Task: estimate the TASK result for interstitial O near SiO2 on polar Al0.25Ga0.75N faces (0.3 Å into the amorphous SiO2 from interface 2, the N face, (000-1), of Al0.25Ga0.75N against SiO2, bonded to 1 Ga + 1 O + 1 Si at charge +2, bonded to 1 Ga + 1 Si at charge -2) (remark: one site in one model; the defect moves or rebonds away from this site; not converged with the cell's size; an unsure charge correction; its depth differs with its charge; the same calculation in HSE06 missed its lab check).
Answer: thermodynamic charge transition level ε(0/-2) referenced to the Al0.25Ga0.75N valence band maximum 1.24 eV

Task: estimate the r²SCAN result for an N dangling bond (backed by two Si and one Ga) near the interface of Si3N4 on the polar faces of Al0.25Ga0.75N (1.3 Å into the amorphous Si3N4 from interface 1, the metal face, (0001), of Al0.25Ga0.75N against Si3N4) (remark: one site in one model; one charge is only metastable; the glass itself may hold the carrier; the carrier is trapped on other atoms nearby; involves a charge at which the stack's own anions bond to each other; the same calculation in HSE06 missed its lab check).
Answer: thermodynamic charge transition level ε(+1/0) referenced to the Al0.25Ga0.75N valence band maximum 0.50 eV